First-principles data

Crystal; Space group; Case; Method; ⟨δ⟩ relative to CaSnO3 or SnO2 [mm/s]
Sn6PTe3Se2; C2/m; 119Sn Mössbauer parameters; r2SCAN+rVV10; 3.33
Ba3MgSn3; C2/m; 119Sn Mössbauer parameters; r²SCAN; 1.97
Ca3CuSn3; C2/m; 119Sn Mössbauer parameters; r²SCAN; 1.92
Sr2Ir3AuSn4; P-4m2; 119Sn Mössbauer parameters; r²SCAN; 1.65
Ca3Ni2Sn7; Cmmm; 119Sn Mössbauer parameters; r²SCAN; 2.16
ZnGaSn2; R3m; 119Sn Mössbauer parameters; r²SCAN; 2.46
La2Sn3Bi3; Pmmm; 119Sn Mössbauer spectrum; r2SCAN+rVV10; 2.59
Ca4Ga2Sn5; P2/m; 119Sn Mössbauer parameters; r²SCAN; 2.16
Pb3Ho2Sn3S12; Pmc21; 119Sn Mössbauer parameters; r²SCAN; 1.18
Sn2TeSe3; Pm; 119Sn Mössbauer parameters; r2SCAN+rVV10; 1.47
AgSn2SeS3; R-3m; 119Sn Mössbauer parameters; r2SCAN+rVV10; 2.04
KNaSn2I6; R3; 119Sn Mössbauer parameters; r2SCAN+rVV10; 3.95
TiNb3Sn2B2; P3m1; 119Sn Mössbauer parameters; r²SCAN; 1.98
La5Sn4; Pnma; 119Sn Mössbauer spectrum; r²SCAN; 1.91
MgRh2Sn4; R-3m; 119Sn Mössbauer parameters; r²SCAN; 1.84
BaRh4Sn6; I-42m; 119Sn Mössbauer parameters; r²SCAN; 1.95
Sc6Ni2Sn; Immm; 119Sn Mössbauer parameters; r²SCAN; 1.73
La2ScPd4Sn3; P-4m2; 119Sn Mössbauer parameters; r²SCAN; 1.65
Na2ZrSn3Se6; C2/m; 119Sn Mössbauer parameters; r2SCAN+rVV10; 3.79
Sr2Ag3ZnSn4; P-4m2; 119Sn Mössbauer parameters; r²SCAN; 2.04
La3Pd2Sn4; C2/m; 119Sn Mössbauer spectrum; r²SCAN; 1.86
SrCaSn2P2; P4mm; 119Sn Mössbauer spectrum; r2SCAN+rVV10; 2.28
Gd2Pd3PtSn2; P3m1; 119Sn Mössbauer spectrum; r²SCAN; 1.63
Cs3HgSn4; Pmmn; 119Sn Mössbauer parameters; r²SCAN; 2.37